Simulation summary

triclinic C₁₃H₁₇BO₃ (space group P-1)
functional: r²SCAN+rVV10
gap slope with pressure: -66.7 meV/GPa
theoretical gap slope with log volume: 0.56 eV
theoretical least direct gap slope with log volume: 0.52 eV
hydrostatic bulk modulus: 8.4 GPa

monoclinic Li1 O8 Sb3 (space group P2₁/c)
functional: r2SCAN meta-GGA
elastic constant (C46): 31.0 GPa